Simulation summary

| Crystal | System | Functional | Remark | Result |
|---|---|---|---|---|
| free-standing (111) slab of nonpolar orthorhombic (Pbcn) HfO2 with 5 cation layers | Miller indices referred to a 4.9 × 5.7 × 5.2 Å cell, under -3% biaxial strain, clean surfaces | PBEsol in Quantum ESPRESSO on r²SCAN+rVV10 geometries | not checked against measurements; it may have no barrier to the lower form; only metastable | surface energy (mean of both faces, relative to the equally strained crystal) 1.34 J/m² |
| antipolar o-Hf0.5Zr0.5O2 (100) film (Pbca, freestanding, 6 cation layers thick) | alternating Hf/Zr planes, coverage of 2 O_ads (peroxo) per 27 Å² per side, indexed to a 10.0 × 5.2 × 5.1 Å cell | one-shot HSE06 on r²SCAN+rVV10 orbitals and geometries | not checked against measurements | surface energy (mean of both faces, relative to the crystal and free O2 at 0 K) 2.18 J/m²; E − E_ref (ref.: bulk monoclinic P21/c with isolated O2 at 0 K) 656.2 meV per cation; energy of the uncleaved crystal above the bulk monoclinic phase (space group P21/c) 54.8 meV per cation |